{"formula": "chalcopyrite copper aluminum ditelluride", "case": "phosphorus-on-copper substitution, 1 in 8", "xc": "PBEsol", "substitutional energy [eV]": 2.3}
{"formula": "diamond cubic Si", "sg": "Fd-3m", "case": "Cd substituting for Si, 1 in 54", "xc": "LDA", "remark": "doubtful: it includes the strain energy of another functional's geometry", "substitutional energy [eV]": 2.1}
{"formula": "Ba2Mg2Ga", "sg": "P-1", "case": "Si substituting for Ga, 1 in 6", "xc": "r2SCAN", "substitutional energy [eV]": 0.1}
{"formula": "Ni3Sn2", "sg": "C2/m", "case": "Al substituting for Sn (6-fold site), 1 in 12", "xc": "r2SCAN", "substitutional energy [eV]": -0.6}
{"formula": "GaIn2ScN4", "sg": "R3m, rhombohedral", "case": "magnesium-on-indium substitution (site 2 of 2), 1 in 8", "xc": "r2SCAN", "substitutional energy [eV]": -1.1}
{"formula": "Sn2Al3RuSc3", "sg": "P-62m, hexagonal", "case": "tungsten-on-scandium substitution, 1 in 9", "xc": "PBEsol", "substitutional energy [eV]": 3.2}
{"formula": "TiVMo6", "sg": "P4/mmm", "case": "Sn substituting for V, 1 in 4", "xc": "MS1", "remark": "doubtful: it includes the strain energy of another functional's geometry", "substitutional energy [eV]": 1.3}
{"formula": "chalcopyrite zinc tin arsenide", "case": "selenium-on-arsenic substitution, 1 in 16", "xc": "PBEsol", "substitutional energy [eV]": 0.0}
{"formula": "Y3Ca5S8", "sg": "R-3m, rhombohedral", "case": "hafnium-on-calcium substitution (site 1 of 3), 1 in 10", "xc": "r²SCAN+SOC", "remark": "doubtful", "substitutional energy [eV]": 2.8}
{"formula": "A15 Cr3Ge", "case": "cadmium-on-germanium substitution, 1 in 8", "xc": "PBEsol", "substitutional energy [eV]": 3.0}
{"formula": "Ir3Si", "sg": "I4/mcm, tetragonal", "case": "lead-on-silicon substitution, 1 in 8", "xc": "PBEsol", "substitutional energy [eV]": 4.4}
{"formula": "Mg2CdHgSe4", "sg": "P3m1", "case": "Al substituting for Cd, 1 in 4", "xc": "r²SCAN+D3(BJ)", "remark": "doubtful", "substitutional energy [eV]": 0.4}
{"formula": "Ga6Al2P7Sb", "sg": "P1", "case": "Zn substituting for Al (next to 2 P and 2 Sb), 1 in 4", "xc": "PET-OMat-S (machine-learned potential)", "substitutional energy [eV]": 0.4}
{"formula": "LaBS3", "sg": "C2/m, monoclinic", "case": "silicon-on-boron substitution, 1 in 8", "xc": "r²SCAN+D4+SOC", "substitutional energy [eV]": 0.9}
{"formula": "NiPt2Ta", "sg": "Pmmn, orthorhombic", "case": "titanium-on-tantalum substitution, 1 in 8", "xc": "HSE06", "substitutional energy [eV]": -0.2}
{"formula": "Al3ZnSr2", "sg": "Cm, monoclinic", "case": "lanthanum-on-strontium substitution (site 2 of 2), 1 in 8", "xc": "N12", "remark": "doubtful: it includes the strain energy of another functional's geometry", "substitutional energy [eV]": -1.1}
{"formula": "cubic palladium diselenide", "case": "rhenium-on-palladium substitution, 1 in 8", "xc": "r2SCAN", "substitutional energy [eV]": 0.2}
{"formula": "GaGeO3", "sg": "P-31m, trigonal", "case": "aluminum-on-gallium substitution, 1 in 6", "xc": "HSE06", "remark": "doubtful: it includes the strain energy of another functional's geometry", "substitutional energy [eV]": -3.1}
{"formula": "AuAl", "sg": "P-31m", "case": "Cd substituting for Al, 1 in 18", "xc": "r2SCAN", "substitutional energy [eV]": 0.8}
{"formula": "Bi2VHf6", "sg": "P31m, trigonal", "case": "phosphorus-on-bismuth substitution, 1 in 6", "xc": "PBEsol", "substitutional energy [eV]": -1.7}
{"formula": "tetradymite-type Bi2Te2Se", "sg": "R-3m, rhombohedral", "case": "zirconium-on-bismuth substitution, 1 in 14", "xc": "optB88-vdW", "remark": "doubtful: it includes the strain energy of another functional's geometry", "substitutional energy [eV]": -1.8}
{"formula": "In2AgMnTe4", "sg": "I-42m, tetragonal", "case": "rhenium-on-manganese substitution, 1 in 4", "xc": "PET-OMat-S (machine-learned potential)", "substitutional energy [eV]": 2.9}
{"formula": "Ti6Ir7Al16", "sg": "Fm-3m", "case": "Au substituting for Ir (site 1 of 2), 1 in 7", "xc": "LAK", "remark": "doubtful: it includes the strain energy of another functional's geometry", "substitutional energy [eV]": 1.4}
{"formula": "Cu2CdGeTe4", "sg": "I-42m", "case": "Ti substituting for Cd, 1 in 5", "xc": "r2SCAN", "remark": "doubtful", "substitutional energy [eV]": 0.1}
{"formula": "Zr3O", "sg": "P6322, hexagonal", "case": "chlorine-on-oxygen substitution, 1 in 6", "xc": "LDA", "remark": "doubtful: it includes the strain energy of another functional's geometry", "substitutional energy [eV]": 4.3}
{"formula": "Zn8Cu3Ca3", "sg": "C2/m, monoclinic", "case": "nickel-on-zinc substitution (5-fold site), 1 in 16", "xc": "BEEF-vdW", "remark": "doubtful: it includes the strain energy of another functional's geometry", "substitutional energy [eV]": 0.1}
{"formula": "L12 AlPt3", "case": "beryllium-on-aluminum substitution, 1 in 8", "xc": "r²SCAN+D3(BJ)", "substitutional energy [eV]": 1.9}
{"formula": "Pb2GeBr6", "sg": "P-31m, trigonal", "case": "antimony-on-lead substitution, 1 in 6", "xc": "r²SCAN+rVV10", "remark": "doubtful: the cell's symmetry or starting geometry may have kept it from a lower structure", "substitutional energy [eV]": 2.7}
{"formula": "Ti2Sr2Sb2OF2", "sg": "I4/mmm, tetragonal", "case": "sulfur-on-antimony substitution, 1 in 8", "xc": "rev-vdW-DF2", "remark": "doubtful: it includes the strain energy of another functional's geometry", "substitutional energy [eV]": -1.7}
{"formula": "InPd4Sc2Y", "sg": "R-3m, rhombohedral", "case": "hafnium-on-yttrium substitution, 1 in 4", "xc": "HSE06", "substitutional energy [eV]": 0.2}
{"formula": "rhombohedral bismuth selenide", "case": "iridium-on-bismuth substitution, 1 in 14", "xc": "HSE06", "remark": "doubtful: it includes the strain energy of another functional's geometry", "substitutional energy [eV]": 0.7}
{"formula": "La2Zr2O7", "sg": "Fd-3m", "case": "Si substituting for O (next to 4 La), 1 in 28", "xc": "r²SCAN+rVV10", "substitutional energy [eV]": 11.7}